UTi2O6 in C2/m, (110) surface, 13.7 Å film / optPBE-vdW / largest spin moment on one atom: 1.804 μB
Sr2NiZn2P3 in P63/mmc, Cu substituting for Zn, 1 in 12 / DFT-PBEsol (remark: doubtful) / largest spin moment on one atom: 0.006 μB / spin polarisation near the Fermi level: -2.09 %
BaAg2CuF8 in I-4, neutral Cu interstitial, 24-atom cell / DFT-r2SCAN / largest spin moment on one atom: 0.808 μB
MoInO4 in P2_1/c, No. 14 / DFT (LDA) / largest spin moment on one atom: 0.320 μB
MgV4S8 in F-43m, No. 216, (001) surface, 4.9 Å thick film / DFT (LDA) / largest spin moment on one atom: 1.498 μB
MgCoCrS4 in Imma, No. 74 / PBEsol+SOC / largest spin moment on one atom: 2.822 μB / largest orbital moment on one atom, in size: 0.020 μB
CrI3 in R-3, sheet, 1 layer / MVS / largest spin moment on one atom: 3.329 μB
Mn2AlSi in I4/mmm, (100) surface, 3.7 Å film / SOGGA / largest spin moment on one atom: 3.062 μB
VMoF6 in R-3, (10-10) surface, 4.5 Å film / HISS / largest spin moment on one atom: 2.007 μB
alpha-UH2O4, point defect N_{O} (2-fold site), substituted fraction x = 1/24 / DFT-PBEsol (remark: doubtful) / largest spin moment on one atom: 0.267 μB
β1-potassium hexafluorouranate(IV) / DFT-r2SCAN / largest spin moment on one atom: 1.699 μB
BaOsFeO6 in P312, No. 149 / DFT-HSE06 (remark: doubtful) / largest spin moment on one atom: 1.243 μB
Li2UBr6 in P-31c, No. 163 / rVV10+SOC (remark: not the ground state) / largest spin moment on one atom: 1.848 μB / largest orbital moment on one atom, in size: 1.583 μB
Fe5Co2Pt2Ni in P4mm, (110) surface, 5.7 Å film / r²SCAN+rVV10 / largest spin moment on one atom: 3.446 μB
manganese fluorotitanate in Fm-3m, No. 225 / BEEF-vdW / largest spin moment on one atom: 4.586 μB
Cs2NaFeH6 in P-3m1, No. 164, (11-20) surface, 12.3 Å thick film / optPBE-vdW / largest spin moment on one atom: 1.189 μB
CaMn2NAs in Cmcm, No. 63 / DFT (LDA) / largest spin moment on one atom: 3.433 μB
LiCaUF8 in I-4 / DFT-r2SCAN / largest spin moment on one atom: 0.864 μB
Cu6MnO8 in I4/mmm, No. 139, point defect Al_{Cu}, substituted fraction x = 1/12 / r²SCAN+rVV10 (remark: doubtful: the result may have an error that comes from the set-up or the analysis) / largest spin moment on one atom: 3.621 μB
AgMnBr3 in C2/m, No. 12, (010) surface, 12.2 Å thick film / DFT-r2SCAN (remark: doubtful: the result may have an error that comes from the set-up or the analysis) / largest spin moment on one atom: 4.607 μB
Ti5Cr2C2N5 in R3m / DFT-HSE06 / largest spin moment on one atom: 2.446 μB
Ti2OF5 in Imm2, V substituting for Ti, 1 in 8 / HISS (remark: doubtful: the cells may differ in a second way, such as a distortion that only some of them made, so their differences needn't come from the stated change) / largest spin moment on one atom: 1.641 μB
In4Al3P5Sb2 in Cm, No. 8, point defect V_{In}^{×} (site 3 of 4), 42-atom host supercell / M06-SX / largest spin moment on one atom: 0.145 μB
Mg3MnO4 in Cmmm, No. 65 / DFT-r2SCAN / largest spin moment on one atom: 4.342 μB